crystal, system, theory, remark, result
amorphous 4:1:1 indium-gallium-zinc oxide, "In atom (with a share of the trapped electrons; neighbours O at 2.10, 2.16, 2.23 and 2.34 Å; nearest metal In at 2.74 Å; 4.59 Å from the defect) at interstitial H (charge -1; as a hydroxyl; nearest metals Ga at 2.5 Å, In at 2.6 Å, In at 2.7 Å, Ga at 2.8 Å and In at 3.1 Å)", r2SCAN meta-GGA, "a learned potential made the glass; metals trap two of the electrons, and in HSE06 such forms are almost never as stable as charge +1; includes a lasting rearrangement of the glass", "change in atomic-sphere s occupancy Δns (same atom, with the defect minus without) 0.12"
α-quartz silica, "As-N pair (As_Si–N_O), charge 0, atom: As with 1 N at 1.66 Å and 3 O at 1.72 to 1.73 Å, part of the defect", PBEsol ΔSCF on r2SCAN geometries, such values missed their lab check, As 3d binding energy minus that of arsenic substituting for silicon in charge state +1 -2.34 eV